According to r2SCAN, germanium alloyed with 10% silicon and grown at 650 °C with 10^16.9 gallium atoms per cubic centimeter has a common logarithm of the number of holes per cubic centimeter of 17.76, an acceptor depth of 0.0116 eV, a log10 concentration at the solubility limit (at./cm³) of 20.75 and a solute supersaturation Δμ of -1.26 eV.

At the r2SCAN+rVV10 level, orthorhombic AuBa2O2Br [Immm] shows a heat of formation of -2.2 eV per atom.

At the BEEF-vdW level, the H_i defect in orthorhombic PdCa2Sr [Cmcm] shows a binding energy (BE) of one additional H atom of 0.67 eV, an excess volume of the cell with one added H atom over the pristine cell of 0.1 Å3 and a change in total cell magnetisation on addition of one hydrogen atom of 0.00 μB.

At the PBE surface energies in the Wulff construction level, ZrN (B1) under conditions of nitrogen richness 0.5 shows a proportion of {100} facets of 83.0 %.

According to DFT-r2SCAN, rhombohedral Pd8Ba3 [R3m] has a density ρ of 8.77 g/cm^3, a cohesive energy (E_coh) of 4.03 eV per atom and a Fermi-level density of states of 0.74 per eV per atom.

According to DFT-PBE, the HfN-gated stack (high-k: 2.4 nm HfO2, IL: 0.5 nm SiO2) with the O plane co-doped with 2 C and 1 N has a separation work of 8.34 J/m2.

According to RPBE, tetragonal SnNi6Ta (001) [P4/mmm] has a DFT (RPBE) adsorption energy for Cl* of -1.52 eV, an OH adsorption energy using the revised PBE functional of Hammer, Hansen and Nørskov of -0.23 eV and a DFT-RPBE adsorption energy of atomic chlorine minus that of OH of -1.29 eV.

At the DFT-r2SCAN level, Heusler AlPt2Sc shows a heat of formation of -1.2 eV per atom.

According to HSE (33% exact exchange) defect energies in mass action, beryllium-doped GaAs with a dopant concentration of 10^20.7 cm⁻³, annealed at 550 °C after growth at 1000 °C, an anion share of 0.65 and a hydrogen partial pressure of 10^−1 bar has a common logarithm of the number of holes per cubic centimeter of 20.46 and a solute supersaturation Δμ of 0.213 eV.

According to r2SCAN+rVV10, rhombohedral ScNaTe2 [R-3m] has a net magnetic moment μ of 0.0 μB per atom.

According to DFT-r2SCAN, monoclinic ErKBr4 [P2/c] has an atomic volume of 37 Å3/atom.

According to r2SCAN+rVV10, Cs2LiAlCl6 [P-3m1] has a heat of formation of -2.2 eV per atom.